Calculated properties

formula	symmetry	method	result
rhombohedral Mg2TaVO6	R3	r2SCAN+U	rms displacement along one axis at 0 K (Mg) 0.050 Å; rms displacement along one axis at 0 K (Ta) 0.027 Å; rms displacement along one axis at 0 K (V) 0.037 Å; rms displacement along one axis at 0 K (O) 0.053 Å
cubic trivanadium silicide	-	r2SCAN	rms displacement along one axis at 0 K (V) 0.042 Å; rms displacement along one axis at 0 K (Si) 0.046 Å
orthorhombic La2CuInS5	Pnma	r2SCAN	rms displacement along one axis at 0 K (La) 0.036 Å; rms displacement along one axis at 0 K (Cu) 0.055 Å; rms displacement along one axis at 0 K (In) 0.041 Å; rms displacement along one axis at 0 K (S) 0.052 Å
ullmannite-type BiIrS	-	r2SCAN	rms displacement along one axis at 0 K (Bi) 0.028 Å; rms displacement along one axis at 0 K (Ir) 0.027 Å; rms displacement along one axis at 0 K (S) 0.044 Å
tetragonal BaCdAsF	P4/nmm	r2SCAN	rms displacement along one axis at 0 K (Ba) 0.039 Å; rms displacement along one axis at 0 K (Cd) 0.043 Å; rms displacement along one axis at 0 K (As) 0.044 Å; rms displacement along one axis at 0 K (F) 0.067 Å
C14 FeBe2	P6_3/mmc	r2SCAN	rms displacement along one axis at 0 K (Fe) 0.037 Å; rms displacement along one axis at 0 K (Be) 0.061 Å
tetragonal EuCuSF	P4/nmm	r2SCAN	rms displacement along one axis at 0 K (Eu) 0.036 Å; rms displacement along one axis at 0 K (Cu) 0.057 Å; rms displacement along one axis at 0 K (S) 0.052 Å; rms displacement along one axis at 0 K (F) 0.060 Å
Ca2MgBiN	P4/mmm	r2SCAN	rms displacement along one axis at 0 K (Ca) 0.050 Å; rms displacement along one axis at 0 K (Mg) 0.064 Å; rms displacement along one axis at 0 K (Bi) 0.034 Å; rms displacement along one axis at 0 K (N) 0.059 Å